{"formula": "ordered Ga0.5Al1.5O3", "sg": "R-3", "case": "12% unlike-species pairs, R-3 ordering", "xc": "PBEsol", "energy difference ΔE with respect to the R3 ordered configuration [meV per atom]": 1.462}